Computed values

We ran vdW-DF-cx on a neutral In monovacancy in YSc2InN4 (space group #12) (32-atom cell) (remark: doubtful: the moment doesn't fit the electron count, so bands are partly filled on this k-mesh) and found that its total spin moment per cell is 0.767 μ_B and its highest spin moment of any atom is 0.092 μ_B.
When ordered GaAs0.25Sb0.75 (010) (space group #8) (6.4 Å film) is calculated with r²SCAN, the ionization energy is 4.91 eV.
When rocksalt SnSe (space group #225) is calculated with LDA (remark: doubtful), the elastic stiffness constant C11 is 156.7 GPa, the elastic stiffness constant C12 is 14.61 GPa and the elastic stiffness constant C44 is 20.47 GPa.
We ran PBEsol on LaFe2P2 (space group #139) and found that its formation energy from the elements is -1.09 eV per atom.
When In4GaSb5 (space group I-4m2) is calculated with r2SCAN+D3(BJ)-ATM (remark: doubtful: it includes the strain energy of another functional's geometry), the formation energy from the elements is -0.20 eV per atom.
We ran PBEsol on Si4Ge3C (space group #215) and found that its N(E) within ~0.4 eV of EF is 0.112 states/eV per atom.
We ran PBE on rutile VO2 (space group P42/mnm) and found that its N(E) within ~0.2 eV of EF is 0.512 states/eV per atom, its spin polarisation near the Fermi level is 96.57 % and its highest spin moment of any atom is 0.839 μ_B.
When CdCl2-type NiI2 is calculated with rev-vdW-DF2 (remark: not the ground state), the cell volume per atom is 28.9 Å³/atom.
We ran HSE06 on a neutral Se interstitial in Sn2GeSeTe2 (space group #156) (24-atom cell) and found that its calculated maximum gap around the Fermi energy is 0.381 eV and its calculated ε(lowest unoccupied) − ε(highest occupied) is 0.381 eV.
When a free-standing 2D crystal of AlB3N4 is calculated with LDA, the formation energy from the elements is -1.14 eV per atom.
We ran r2SCAN+D3(BJ) on In2GaSeS3 (space group #156) and found that its cell volume per atom is 24.7 Å³/atom.
We ran PBE on ordered Ga0.5Al0.5Sb (space group #8) and found that its cell length a is 6.288 angstrom, its lattice parameter b is 5.585 angstrom, its length of lattice vector c is 6.270 angstrom, its density is 5.909 g/cc, its average nearest-neighbor distance is 2.835 angstrom and its conventional unit-cell parameter β is 119.7 deg.
When Ge2ScBiSeTe4 (space group #8) is calculated with r2SCAN+rVV10, the cell volume per atom is 29.9 Å³/atom.
When the (001) facet of wulfenite (PbMoO4) (space group #88) (9.0 Å film) is calculated with B3LYP, the ionization energy is 7.93 eV.
We ran PBE on BaPbTi2O6 (space group #160) and found that its density is 6.726 g/cc, its average nearest-neighbor distance is 2.027 angstrom, its cell length a is 5.694 angstrom, its length of lattice vector c is 14.14 angstrom, its mean interatomic distance between barium and its 12 nearest neighbouring atoms is 2.866 angstrom and its mean interatomic distance between lead and its 12 nearest neighbouring atoms is 2.877 angstrom.
When a neutral O vacancy (next to 1 Ge and 2 Sn) in SnGeO4 (space group P21/c) (24-atom cell) is calculated with PBE, the average outward displacement of the defect's nearest neighbors is -0.035 angstrom.
When GaAlO3 (0001) (space group #148) (8.9 Å film) is calculated with LDA, the CBM depth below vacuum is 3.46 eV.
We ran r2SCAN+D3(BJ) on ScInSe3 (space group #156) and found that its cell volume per atom is 26.6 Å³/atom.
When In3Al3AsP5 (space group #8) is calculated with PET-OMAD-S (machine-learned potential), the formation energy from the elements is -0.35 eV per atom.
When InGa5P3As3 (10-10) (space group #157) (12.0 Å film) is calculated with PW91 (remark: doubtful: it includes the strain energy of another functional's geometry), the specific surface energy is 0.50 J/m^2.
When a sheet of TiTaS2Te2 (space group C2/m) (1 layer) is calculated with LDA, the E_vac − EF is 4.88 eV.
We ran LDA on a (0001) film of ScCd3 (about 10 Å thick) (remark: doubtful) and found that its N(E) within ~0.2 eV of EF is 0.667 states/eV per atom.
We ran PET-MAD-S 1.6 (machine-learned potential) on Na8Tl2ClF7Br2 (space group #6) and found that its formation energy from the elements is -2.37 eV per atom.
When InNbS2Se2 (space group #6) is calculated with rev-vdW-DF2, the calculated band-gap energy is 0.00 eV.
When ordered SrZr0.5Ti0.5O3 (100) (space group #87) (8.4 Å film) is calculated with PBEsol, the CBM depth below vacuum is 3.13 eV.
When ordered Si0.5Ge0.5O2 (100) (space group #113) (8.7 Å film) is calculated with HSE06@PBE, the ionization energy is 9.77 eV.
We ran r²SCAN on the (010) surface of Ta2O5 (space group Cmmm) (6.5 Å film) and found that its CBM depth below vacuum is 3.50 eV. Experimentally, Ta2O5 (phase not stated) has an electron affinity of 3.3 eV.
When Al3InN4 (space group P-43m) is calculated with PBEsol, the B0 is 183 GPa.
We ran SCAN on Sb2ScFeO6 (space group #160) (remark: not the ground state) and found that its directionally averaged hole effective mass (harmonic mean) is 1.280 m_0 and its highest spin moment of any atom is 4.113 μ_B.
We ran HSE06@PBE on PbSnI6 (space group #146) and found that its calculated minimum direct energy gap is 1.414 eV.
We ran SevenNet-0 (machine-learned potential) on a neutral N monovacancy (next to 3 In and 3 Sc) in ordered Sc0.75In0.25N (space group #166) (32-atom cell, from the pure elements) and found that its E_form is 2.21 eV.
We ran PBEsol on the (001) surface of NiSi (space group Pmmn) (9.4 Å film) and found that its specific surface energy is 2.15 J/m^2.